Computed values

Zr2VNiGe2 [P-4m2] was studied in DFT-LDA, where its incompressibility equals 167 GPa.
Ag2AuAl [P4/mmm] was studied in DFT (PBEsol), where its incompressibility equals 128 GPa.
Within DFT (PBEsol), BaAuZn2Ge [I4mm] is found to have an incompressibility of 69 GPa.
YScCSe [P63mc] was studied in r2SCAN meta-GGA, where its incompressibility equals 112 GPa.
Mg2GeO4 [I-42d] was studied in rigid-ion Morse (force field), where its incompressibility equals 104 GPa. In the lab, Mg2GeO4 (phase not stated) shows a bulk modulus of 179 GPa.
SrMg2Au2Al2 [R-3m] was studied in PET-OMat-S (machine-learned potential), where its incompressibility equals 51 GPa.
Within DFT (PBEsol), GdSn3 [Pm-3m] (remark: not the ground state) is found to have an incompressibility of 64 GPa.
MgCd3Te4 [P-4m2] was studied in DFT (PBEsol), where its incompressibility equals 40 GPa.
Within SevenNet-0 (machine-learned potential), PbZn5Se6 [P3m1] is found to have an incompressibility of 50 GPa.
V2WMn2 [R-3m] was studied in HSE06 hybrid DFT, where its incompressibility equals 262 GPa.
Within MACE-MPA-0 (machine-learned potential), LiTiIrSi [F-43m] is found to have an incompressibility of 206 GPa.
Within HSE06 hybrid DFT, KHSe [P21/m] (on the lattice of RbHSe) is found to have an incompressibility of 6 GPa.
Within MACE-MPA-0 (machine-learned potential), SrNiAl2 [Cmcm] is found to have an incompressibility of 55 GPa.
V2GaC [P63/mmc] was studied in r2SCAN meta-GGA, where its incompressibility equals 188 GPa.
LiZrIrSn [F-43m] was studied in BLYP, where its incompressibility equals 127 GPa.
Within MACE-MPA-0 (machine-learned potential), La2Si2O7 [C2/m] is found to have an incompressibility of 112 GPa.
Within PET-OMat-S (machine-learned potential), Ni4ZnGaN2 [P-6m2] is found to have an incompressibility of 151 GPa.
Within r2SCAN meta-GGA, Cs2TlCrF6 [Fm-3m] is found to have an incompressibility of 42 GPa.
Within DFT-LDA, MnSiAl2 [I4/mmm] (remark: doubtful) is found to have an incompressibility of 115 GPa.
Cs2MgGe [Cmcm] was studied in MACE-MPA-0 (machine-learned potential), where its incompressibility equals 13 GPa.
Within HSE06 hybrid DFT, Sb4N6Se [Pnnm] is found to have an incompressibility of 38 GPa.
Within r2SCAN meta-GGA, In4Ga2P3As3 [P-4m2] is found to have an incompressibility of 68 GPa.
Within HSEsol, PbTa7O9 [P4/mmm] is found to have an incompressibility of 254 GPa.
AlTaO4 [Cmcm] was studied in SevenNet-l3i5 (machine-learned potential), where its incompressibility equals 91 GPa.
LuCuHgAs2 [P3m1] was studied in PET-MAD-S 1.6 (machine-learned potential), where its incompressibility equals 66 GPa.
Within r2SCAN meta-GGA, B1 MgO is found to have an incompressibility of 171 GPa. Experimentally, it has a bulk modulus of 162.8 GPa (periclase, 298 K, adiabatic, Voigt-Reuss-Hill average).
hexagonal Pd2Ge [P-62m] was studied in DFT (PBEsol), where its incompressibility equals 181 GPa.
KVN2 [Fd-3m] was studied in SG4, where its incompressibility equals 109 GPa.
Within DFT (PBEsol), Hf3TaN [Pm-3m] is found to have an incompressibility of 183 GPa.
Within DFT (PBEsol), PbSi4O9 [P-6c2] is found to have an incompressibility of 143 GPa.
In2AlP2As [Cm] (on the lattice of In2GaP2As) was studied in PET-MAD-S 1.6 (machine-learned potential), where its incompressibility equals 66 GPa.
SrPbF6 [R-3] was studied in PET-MAD-S 1.6 (machine-learned potential), where its incompressibility equals 49 GPa.